DFT results

crystal, system, theory, remark, result
"β-(Al₀.₁₂₅Ga₀.₈₇₅)₂O₃–β-AlGaO₃ heterointerface, coherently strained to (2̄01)-oriented β-AlGaO₃", -, a dielectric-dependent hybrid + spin-orbit coupling, this method failed a lab check: barrier for holes, Ev(β-(Al0.125Ga0.875)2O3) - Ev(β-AlGaO3) 0.201 eV
Ti₂AlC(0001) [P6₃/mmc]/NiSi₃P₄(102) [I4̄2m], -, r²SCAN+rVV10, -, minimum distance across the interface d_min 2.48 angstrom; interfacial dipole -0.19 eV
Ti₂AlC(0001) [P6₃/mmc]/Th(111) [Fm3̄m], -, r²SCAN+rVV10, -, work of separation 3.11 J m-2; minimum distance across the interface d_min 2.99 angstrom; CPD 1.23 eV
YZn₃ in contact with Si(001), -, DFT-r2SCAN, -, interfacial energy 0.55 J m-2
MgF₂(110) [P4₂/mnm]/SiC(110) [F4̄3m], -, r²SCAN+rVV10, -, work of separation 1.16 J m-2; minimum distance across the interface d_min 1.65 angstrom; interfacial dipole -0.98 eV
Ca₅Ag₃ in contact with AlGaAs₂(001), -, r²SCAN with HSE06 band edges, this method failed its lab check, n-SBH 0.81 eV; p-SBH 0.93 eV
SiO₂ layer on 4H-SiC(0001) with Si replaced by Hf at the interface, 0.58×10¹⁴ cm⁻², DFT-r2SCAN, a nearly equal site gives another shift; includes band bending; an idealized interface; this method failed its lab check, dopant-induced potential step at the SiO₂/SiC interface (positive when SiO₂ bands rise relative to SiC) 0.07 eV
Cu(001) on Ga₂O₃(010) (β-gallia structure), -, r²SCAN+rVV10, -, interfacial distance 1.75 angstrom